Computed values

* rocksalt MgO, hydrogen-nitrogen pair (H_i–N_O), charge +1, Cs but nearly C3v symmetry, local vibrational mode: the highest of 3, mainly a stretch of N-H: r2SCAN meta-GGA anharmonic fundamental wavenumber (along this mode alone) 3122 cm-1, anharmonic first-overtone wavenumber 6048 cm-1, anharmonic fundamental wavenumber (with D in place of H) 2321 cm-1, anharmonic H/D wavenumber ratio 1.345, anharmonic change of the wavenumber (from the harmonic one) -5.7 %
* Si(100)-(2×1):H,OH with one of each on every dimer and all OH along the same edge of the row, N atom (in a molecule with no bond to the surface; bonded to H, N and C) of intact adsorbed benzotriazole, areal coverage of 0.85 per square nanometer: r2SCAN+rVV10 (remark: the surface is metastable, as it has a lower form) bond length N-H 1.01 Å, bond length N-N 1.34 Å, bond length N-C 1.36 Å, height above the adsorbate-free surface's top heavy atom 1.9 Å
* amorphous In-Ga oxide (In:Ga = 1:2), In atom (bonded to 6 O; 2.15 Å from the defect) at an O vacancy (charge +2; the missing O was bonded to 1 In and 2 Ga; nearest metals Ga at 2.1 Å, In at 2.1 Å, Ga at 2.2 Å, Ga at 2.6 Å and Ga at 3.4 Å): HSE06 on r2SCAN geometries (remark: such values missed their lab check, which had only other elements; a learned potential made the glass) quadrupole coupling C_Q of ¹¹⁵In -125 MHz
* amorphous HfO2 with 6.7 OH per nm², band of the bend of OH bonded to Hf (one mode per cell) at the reacting site before the step O-H* + HfCl4 → O-HfCl3* + HCl, 1.2 nm² cell: r2SCAN+rVV10 (remark: not checked against measurements; one small patch, and a learned potential made the glass) infrared intensity (per cell, field normal to the surface) 12 km/mol
* amorphous In-Ga-Zn oxide (In:Ga:Zn = 2:3:1), In atom (neighbours O at 2.09, 2.09, 2.10, 2.12 and 2.27 Å; nearest metal Zn at 3.25 Å; 4.39 Å from the defect) at an O vacancy holding one H (charge 0; as H on metal; the missing O was bonded to 1 In, 2 Ga and 1 Zn; nearest metals Ga at 1.9 Å, Zn at 2.1 Å, Ga at 2.5 Å, In at 2.7 Å and Ga at 3.3 Å): LAK on r2SCAN geometries (remark: a learned potential made the glass; it may ionize in a larger cell; this form is never the stable one in HSE06) net s spin on the atom (in its PAW sphere) 0.011 electrons, net p spin on the atom (in its PAW sphere) 0.004 electrons, net d spin on the atom (in its PAW sphere) 0.000 electrons
* anatase (TiO2), vanadium atom occupying a titanium lattice site, charge +2, spin 1/2, about C1 symmetry, nucleus: O with 1 V at 1.91 Å and 2 Ti at 1.99 to 2.01 Å, 2.64 Å from the atom with the most spin: PBEsol on HSE06 geometries (remark: a lower, rearranged state exists) isotropic ¹⁷O hyperfine coupling a -6.96 MHz, axial ¹⁷O hyperfine coupling b (A∥ = a + 2b) -10.9 MHz, quadrupole coupling eQVzz/h of ¹⁷O -1.93 MHz, net spin on the atom (in its Voronoi cell) 0.070 electrons
* gaseous RuH(GeH3)(CO)4: ωB97X-D3(BJ) dipole moment 1.78 D
* Ga-Zn-O in the amorphous phase (Ga:Zn at. ratio 1:2), Zn atom (neighbours O at 1.90, 1.95 and 2.01 Å; H at 1.66 Å; nearest metal Zn at 2.81 Å; 1.66 Å from the defect) at an O vacancy holding one H (charge -1; as H on metal; the missing O was bonded to 4 Zn; nearest metals Zn at 1.7 Å, Zn at 2.0 Å, Zn at 2.3 Å, Zn at 2.7 Å and Zn at 3.3 Å): HSE06 on r2SCAN geometries (remark: such values missed their lab check; a learned potential made the glass; it may ionize in a larger cell; metals trap two of the electrons, and in HSE06 such forms are almost never as stable as charge +1; includes a lasting rearrangement of the glass) quadrupole coupling C_Q of ⁶⁷Zn 18.3 MHz, field-gradient asymmetry η 0.49
* the gas-phase silylation NiCl2 + SiHCl3 → Ni(SiCl3)Cl + HCl: transition-state theory with Eckart tunneling on ωB97M-V//ωB97X-D3(BJ) (ωB97X-V for some structures) (remark: not checked against measurements; needs a change of spin, so may be far slower; another path, which needs no crossing of spins, may set the rate) log10 of the rate constant in cm³ molecule⁻¹ s⁻¹ (100 °C, singlet path, high-pressure limit) -27.0, log10 of the rate constant in cm³ molecule⁻¹ s⁻¹ (200 °C, singlet path, high-pressure limit) -24.2, log10 of the rate constant in cm³ molecule⁻¹ s⁻¹ (300 °C, singlet path, high-pressure limit) -22.3, log10 of the rate constant in cm³ molecule⁻¹ s⁻¹ (400 °C, singlet path, high-pressure limit) -20.9
* alpha-Ge, phosphorus-bismuth pair (P_Ge–Bi_Ge), net spin moment: 0 μB for charge +2, 1 μB for charge +1: HISS + one-dimensional multiphonon theory with HSE06 coupling (remark: one charge is never the lowest (negative U); the pair isn't bound at some charges; from an extrapolated curve; other routes probably dominate; such values missed their lab check badly, and real capture can be far faster) direct multiphonon capture cross-section at 300 K (electron capture at charge +2) 1.1e-16 cm²
* rutile TiO2 with 2 Sr for Ti and 2 O vacancies in 8 formula units, lowest arrangement found, stress-free, space group P1, the ideal rutile cell's axes a ≤ b: DFT-LDA (remark: the same calculation in r2SCAN+rVV10 missed its lab check; the rutile cell is probably only metastable; the rutile cell is partly reconstructed; functionals give different forms of the rutile cell; undoped rutile TiO2 comes out much too soft) soft-mode share of the ionic permittivity along b 0.11
* AuAl2 intermetallic (Fm-3m), iron atom occupying a gold lattice site (Fe_Au): optB86b-vdW on r2SCAN geometries (remark: not checked against measurements) solution energy (against bulk Fe and bulk Au) 1.13 eV